Calculated properties

r2SCAN on r2SCAN+rVV10 geometries predicts that a C atom (in C2H4; bonded to 2 H and C, and to Rh of the surface; one of 2 alike) of the adsorbed product of the step Et* → CH2=CH2* + H* (earlier: Et is adsorbed alone) on pristine rhodium (111) substrate (coverage 1.01 per nm²) (remark: the product may have lower forms) has a ground-state q_Bader(C) of -0.16 e, a Q_Bader of C (final state, incl. core-hole charge) of -1.19 e, a screening electrons gained by the adsorbate with the core hole (Bader count, which overstates charge transfer) of 0.73 and a highest minus lowest initial-state C 1s core-level shift (CLS) among like atoms of 0.07 eV.

r2SCAN gives F on O's site next to Mg on Si's site in α-quartz SiO2 in P3221 (net spin 1 μB at charge +2 and 0 μB at charge +1) (remark: it has rearranged away from the named sites; the spin is unsure; one charge would lose its carrier to a band; such barriers missed their lab check, and real ones can be far lower) a hole capture barrier Eb (classical, CCD, initial charge state q = +1) of 0.45 eV.

r2SCAN gives a Zn atom (bonded to 4 O; to 5 O without the defect; 3.09 Å from the defect) at an O vacancy (charge +2; the missing O was bonded to 1 In and 3 Zn; nearest metals Zn at 2.0 Å, Zn at 2.0 Å, In at 2.4 Å, Zn at 2.5 Å and Zn at 2.9 Å) in non-crystalline In–Ga–Zn oxide with [In]:[Ga]:[Zn] = 1:3:6 (remark: such values missed their lab check; a learned potential made the glass) a ⁶⁷Zn NMR quadrupolar coupling parameter C_Q of 30.5 MHz and an asymmetry parameter of the nuclear quadrupole interaction of 0.57.

DD-PBE0 on HSE06 geometries predicts that Ru(Zr) in m-zirconia (charge -3, spin 1/2, about C1 symmetry, nucleus: Zr with 7 O at 1.98 to 2.30 Å, 3.65 Å from the atom with the most spin) (remark: hardly checked against measurements for such a metal; this charge is never the stable one; the isotropic part lacks core polarization) has a ⁹¹Zr anisotropic hyperfine coupling constant b (A∥ = a + 2b) of -0.46 MHz.

RPBE//rev-vdW-DF2 gives CH2_ad → CH_ad + H_ad on the (010) facet of ScSi terminated by both Sc and Si (axis lengths c < a < b) (remark: not checked against measurements) a ΔrE for separately adsorbed species of -0.18 eV.

HSE06 gives the N(C)–N(C) complex in 4H-silicon carbide in P63mc, no. 186 (in its lowest form at each charge) (remark: the pair may not be bound; not checked against measurements) a relaxation volume for q = +1, EF at the VBM of -4.6 Å^3, a trace of the relaxation volume tensor for q = +1, EF at the CBM of -4.2 Å^3, a formation energy shift per percent of tensile biaxial (001) strain, q = +1, at EF = EV of 51 meV/%, a strain derivative of the defect formation energy for uniaxial stress along [100] (tensile strain positive), charge state +1, EF at the VBM, minimum over defect orientations of 0 meV/% and a max. dE_f/dε over orientations (uniaxial stress ∥ [100], tensile ε > 0, q = +1, EF = E_VBM) of 60 meV/%.

LAK on r2SCAN geometries predicts that 3C-SiC (F-43m) with Ti on 3.12% of the Si sites (1.5×10²¹ cm⁻³) (periodic array of neutral dopants, at the undoped r2SCAN lattice, no spin-orbit coupling) (remark: the same calculation in HSE06 missed its lab check) has a computed Δ(EC − EV) on doping for the host-like band edges of 0.079 eV.

HSE06 predicts that Al on Si's site next to Al on Si's site in ZrSiO4 in I41/amd (charge -1, spin 1/2, about Cs symmetry, nucleus: Al with 4 O at 1.70 to 1.81 Å, part of the defect, 1.81 Å from the atom with the most spin) (remark: this charge is never the stable one; the isotropic part lacks core polarization) has a ²⁷Al principal hyperfine constant Aii (smallest in magnitude) of -18.7 MHz, a principal ²⁷Al hyperfine coupling of second-largest magnitude of -22.6 MHz and a ²⁷Al principal hyperfine constant Aii (largest in magnitude) of -23.4 MHz.

r2SCAN ΔSCF gives an O atom (neighbours Zn at 2.01 Å (which has 5 O), In at 2.20 Å (6 O), In at 2.21 Å (6 O), In at 2.22 Å (4 O); 2.66 Å from the defect) at an O vacancy holding two H (charge 0; as two H on metals; the missing O was bonded to 3 In and 1 Zn; nearest metals In at 2.0 Å, Zn at 2.1 Å, In at 2.2 Å, In at 2.3 Å and Zn at 3.6 Å) in amorphous In-Ga-Zn oxide (In:Ga:Zn = 2:1:2) (remark: not checked against measurements; a learned potential made the glass) an O 1s binding energy relative to the average for oxygen in the defect-free film of -0.42 eV.

r2SCAN on HSE06 geometries gives the Al(Ga)–Zn(Ga) complex in β-gallium oxide in C2/m, no. 12 (charge +1, spin 1, on the Ga site with 4 O at a mean 1.84 Å and the Ga site with 6 O at a mean 2.00 Å, about C1 symmetry, nucleus: O with 3 Ga at 1.86 to 2.01 Å, 2.41 Å from the atom with the most spin) a nuclear quadrupole coupling constant of ¹⁷O of 1.36 MHz and a site spin magnetisation (Voronoi-cell integration) of 0.231 electrons.

ωB97X-D3(BJ) predicts that gaseous BMe2(tBu)⁺ (doublet, cation of: (tert-butyl)dimethylborane) has a charge on the B atom from Hirshfeld population analysis (HPA) of 0.32 e, a Hirshfeld partial charge on each Me ligand of 0.09 e, a Hirshfeld charge q(tBu) of 0.50 e, a Hirshfeld Nα − Nβ for the B atom of 0.21, a Hirshfeld spin population on each methyl ligand of 0.07 and a Hirshfeld spin population on the 1,1-dimethylethyl ligand of 0.66.

rev-vdW-DF2 gives Al(hfac)Cl2 adsorbed on Al/Cu-terminated θ-CuAl2(101) (hfac: hexafluoroacetylacetonate) (remark: the surface itself rearranges) a change in zero-point vibrational energy (ZPVE) upon adsorption of -0.04 eV, a net atoms-in-molecules (AIM) charge of the adsorbate of -1.77 e, a ΔΦ (after minus before adsorption) at one adsorbate per 1.88 nm² of 0.58 eV and a highest harmonic wavenumber of the adsorbate of 3075 cm⁻¹.

optB88-vdW//rev-vdW-DF2 predicts that SiH2Cl adsorbed on Si-terminated TaSi2(10-12) precovered with 6.5 I per nm² (1.53 nm² cell) (remark: the same calculation in rev-vdW-DF2 missed its lab check on clean surfaces; an adsorbed state may be short-lived; the search may have missed a lower arrangement of the layer) has an E_form (ref. SiH4(g), HCl(g), H2(g)) of -0.08 eV and an adsorption energy difference from the bare surface (positive if weaker) of 1.50 eV.

LAK ΔSCF on r2SCAN geometries gives a metal with a share of the trapped electrons at an O vacancy (charge 0) in amorphous In-Ga-Zn oxide (In:Ga:Zn = 1:3:2) (remark: not checked against measurements; a learned potential made the glass; some sites include a lasting rearrangement of the glass) a mean Ga 2p core-level binding-energy shift over 35 Ga sites (relative to the Ga mean in the defect-free film) of -0.33 eV, a minimum Ga 2p core-level shift (CLS) across 35 Ga sites, referenced to the mean Ga binding energy in the defect-free film of -0.82 eV, an Eb(Ga 2p, highest of 35 Ga sites) − Eb(Ga 2p, defect-free film mean) of 0.27 eV, a site-to-site variation (1σ) in the Ga 2p core-level shift across the 35 sites where the atom in question is Ga of 0.27 eV, an average Ga 2p binding energy shift of the 32 Ga atoms coordinated by 3 O, with respect to the Ga average in the defect-free film of -0.34 eV and an average Ga 2p binding energy shift of the 3 Ga atoms coordinated by 4 O, with respect to the Ga average in the defect-free film of -0.23 eV.

RPBE ΔSCF on r2SCAN+rVV10 geometries predicts that an In atom (in CH3In; bonded to C, and to 3 Pt of the surface) of reacted InMe3 (split into CH3In (on Pt) and 2 × CH3 (on Pt)) on pristine platinum (111) substrate (coverage 0.94 per nm²) (remark: its lab check passed, but had no case like this; its calibration, in a metal, may not carry over; other products may be lower) has an In 3d5/2 binding energy (referenced to the Fermi level, calibrated to one measured line) of 443.90 eV.

harmonic transition-state theory on rev-vdW-DF2 gives the surface reaction N2H4(ads) → 2 NH2(ads) on Ir(111) with 1.9 preadsorbed acetylacetonate ligands per nm² (1.61 nm² cell, acac: acetylacetonate) (remark: this method missed its lab check on clean surfaces' barriers; any barrier to entering the layer is left out) a base-10 logarithm of the reaction probability per incident gas molecule at 300 °C, if not blocked by the layer of 0.0.

RPBE predicts that MnP-type NiSi with Ag substituted on Si sites at the (011) twin boundary (one solute atom per 0.66 nm²) (remark: not checked against measurements) has a lowest segregation energy, referenced to a substitutional site in bulk NiSi (negative values favour segregation) of 0.07 eV.

RPBE//rev-vdW-DF2 gives the surface reaction MoO2Br2_ad → MoO2Br_ad + Br_ad on Si-terminated MoSi2(112) (tetragonal phase) in the presence of 8.1 coadsorbed Cl per nm² (1.24 nm² cell) (remark: the surface itself rearranges; an adsorbed state may be short-lived; the layer has a lower arrangement that the search missed; the barrier may be far too high, as the path may not begin at the reactant's lowest pose; the saddle has no imaginary mode on a rigid slab; the layer rearranges into a higher form than its reference, and a lower one may exist; may include a further rebuilding of the surface; the reactant is unbound in this method, so this means little) an ETS − EIS, with the adsorbed reactant as initial state of 2.84 eV.

LDA predicts that the 8-formula-unit BaTiO3 perovskite supercell with 1 Mg substituted for Ti and 2 La for Ba (lowest arrangement found, stress-free, space group Amm2, pseudocubic axes a ≤ b ≤ c, single domain at 0 K and fixed strain) (remark: the same calculation in r2SCAN+rVV10 missed its lab check; a very soft mode makes the permittivity uncertain along one axis; functionals disagree on whether it's polar; the cell is polar, so this may be a frozen ferroelectric's response) has a smallest eigenvalue of the static dielectric tensor of 56.8, a second-largest eigenvalue of the total (electronic + ionic) dielectric tensor of 82.1 and a static dielectric constant εs (largest principal component) of 790.

transition-state theory on r2SCAN+rVV10 gives the reaction GeH4(g) → GeH3* + H* (dissociative adsorption; GeH3 goes to the B atom and H to the Ge atom) at the two atoms of one dimer (bare Ge and bare B) on clean Ge(001)-2×1 (2.56 nm² cell) (remark: this method missed its lab check on barriers; a barrierless path may exist; one fragment hasn't reached its own site; the saddle may be that of another motion) a lg(k/s⁻¹), adsorbed state → TS, at 300 °C of 11.0, a lg(k/s⁻¹), adsorbed state → TS, at 400 °C of 11.3 and a lg(k/s⁻¹), adsorbed state → TS, at 500 °C of 11.5.

r2SCAN predicts that an H atom (neighbours Ga at 1.54 Å (which has 4 O); nearest O at 2.58 and 2.59 Å) at an O vacancy with one H 2.6 Å away (charge -1; as H on metal; the missing O was bonded to 3 Ga; the metals nearest to the vacant site are Ga at 1.4 Å, Ga at 1.6 Å, Ga at 2.2 Å, Ga at 3.4 Å and Zn at 3.4 Å) in amorphous oxide of Ga and Zn in the atomic ratio 2:1 (remark: such values missed their lab check, which had only other elements; a learned potential made the glass; metals trap two of the electrons) has a C_Q (e²qQ/h) of ²H of 0.077 MHz and an asymmetry parameter of the nuclear quadrupole interaction of 0.01.

r2SCAN gives a Zn atom (bonded to 4 O; 2.55 Å from the defect) at an O vacancy (charge +2; the missing O was bonded to 2 In and 2 Zn; nearest metals In at 2.4 Å, In at 2.4 Å, Zn at 2.6 Å, Zn at 3.4 Å and Zn at 3.5 Å) in non-crystalline In–Ga–Zn oxide with [In]:[Ga]:[Zn] = 2:1:3 (remark: not checked against measurements; a learned potential made the glass; without the cell's charged background, about 0.2 eV higher per unit of positive charge; with the core hole its sign may differ) a Zn 1s binding energy shift in the initial-state approximation, relative to the Zn mean in the pristine film of 0.29 eV and an initial-state Zn 1s core-level shift (CLS) from the same atom's binding energy in the pristine structure of 0.42 eV.

r2SCAN gives an O atom (bonded to 2 In and 1 Zn; to 2 In, 1 Ga and 1 Zn without the defect; 2.24 Å from the defect) at an O vacancy (charge +2; the missing O was bonded to 2 In and 2 Zn; nearest metals In at 1.8 Å, Zn at 2.0 Å, Zn at 2.3 Å, In at 3.0 Å and Ga at 3.3 Å) in amorphous In-Ga-Zn oxide (In:Ga:Zn = 2:3:1) (remark: such values missed their lab check; a learned potential made the glass) a C_Q (e²qQ/h) of ¹⁷O of 5.65 MHz and an asymmetry parameter of the nuclear quadrupole interaction of 0.24.

transition-state theory with Eckart tunneling on ωB97M-V//ωB97X-D3(BJ) predicts that the protonolysis reaction SiH2ClOCH3(g) + CH3OH(g) → SiH2(OCH3)2(g) + HCl(g) (remark: this method missed its lab check on rates; part of the path wasn't followed, so the barrier may be higher) has a common logarithm of the limiting high-pressure reaction probability per collision at 100 °C of -12.2, a common logarithm of the limiting high-pressure reaction probability per collision at 200 °C of -10.9, a common logarithm of the limiting high-pressure reaction probability per collision at 300 °C of -9.9 and a common logarithm of the limiting high-pressure reaction probability per collision at 400 °C of -9.3.

r2SCAN+rVV10 gives polar orthorhombic (Pca21) ZrO2 with Sc on 12.5% of the cation sites and W on 6.25% of the cation sites (stress-free, one quasi-random Zr26Sc4W2O64 cell) (remark: not checked against measurements) a Hill average of the bulk modulus, KH of 186 GPa and a G_VRH of 101 GPa.

rev-vdW-DF2 gives solid Gd(thd)3(bipy) (molecular crystal, space group P-1, 2 formula units per primitive cell, hypothetical packing copied from the Dy analogue) a ⟨Gd–O⟩ of 2.341 Å, a ⟨Gd–N⟩ of 2.600 Å, a smallest intermolecular H–H separation of 2.03 Å, a shortest intermolecular carbon–hydrogen contact distance of 2.70 Å and a smallest intermolecular C–C separation of 3.39 Å.

r2SCAN on r2SCAN+rVV10 geometries predicts that 2H-WSe2 (P63/mmc) with Re on 2% of the W sites (3.2×10²⁰ cm⁻³) (bulk layered crystal, periodic array of neutral dopants, at the undoped r2SCAN+rVV10 lattice, site symmetry mm2, no spin-orbit coupling) (remark: not checked against measurements; another form is close in energy, and other methods may prefer it) has a computed majority-channel Re d gap-level centroid, E − E_VBM of 0.84 eV, a computed bottom of the majority-spin rhenium d band inside the band gap above the valence-band edge of 0.78 eV, a computed top of the majority-spin Re d level in the gap above the valence band edge of 0.87 eV, an occupancy of the majority-spin in-gap Re d level of 100 % and a Re contribution to the Re d level within the band gap, majority-spin channel of 31 %.

r2SCAN+rVV10 predicts that isolated Cs atom on free-standing monolayer h-BN with a 55-77 Stone-Wales defect (where it lands from above, in a periodic sheet of 72 atoms) (remark: the atom heals the defect) has an E_HOMO − E_vac (atom side) of -2.33 eV and a LUMO energy relative to the vacuum level on the atom's side of -1.59 eV.

binary-encounter-Bethe (BEB) theory on G0W0 levels//ωB97X-D3(BJ) predicts that gaseous Rh(Me-amd)2 (name: bis(N,N'-dimethylacetamidinato)rhodium) (remark: not checked against measurements) has a total electron-impact ionization cross section at 50 eV of 39.6 Å², a total electron-impact ionization cross section at 70 eV of 41.6 Å², a total electron-impact ionization cross section at 100 eV of 40.3 Å², a total electron-impact ionization cross section at 200 eV of 32.0 Å², a total electron-impact ionization cross section at 500 eV of 18.8 Å² and a total electron-impact ionization cross section at 1000 eV of 11.4 Å².

PBEsol predicts that the band of the rock of CH3 bonded to N (mixed with the antisymmetric N-C stretch of CH3 bonded to N; the 4th highest in wavenumber of 4 such; one mode per cell) at the reacting site before the step O-H* + O-SiMe2(NMe2)* → (O)2SiMe2* + HNMe2 (earlier: SiMe2(NMe2)2 binds at O-H and loses NMe2 as HNMe2) on amorphous InGaZnO4 with 6.9 OH per nm² (1.2 nm² cell) (remark: not checked against measurements; one small patch, and a learned potential made the glass; rough, from few k-points) has an integrated IR absorption intensity per cell, summed over both in-plane polarisations of 19 km/mol.

rev-vdW-DF2//r2SCAN+rVV10 gives the reaction HI(g) → I(surface) + 1/2 H2(g) on initially bare Ru(10-10), after adsorbing 1.1 I per nm² (0.92 nm² cell) (remark: r2SCAN+rVV10 missed its lab check; r2SCAN+rVV10's magnetism here may be an artefact) an average ΔE of reaction over the coverage range from zero to the present coverage of -2.40 eV.

PBEsol predicts that the band of the Mo-Cl stretch of Cl bonded to Co and Mo (mixed with the symmetric Co-O stretch of O bonded to two Co and Mo; 2 modes per cell) at the reacting site after the step MoO2Cl2 → MoOCl2* + O* on pristine Co(0001) slab (0.8 nm² cell) (remark: not checked against measurements; the product may have lower forms) has an infrared intensity I⊥ (per cell, field perpendicular to the surface plane) of 3.0 km/mol.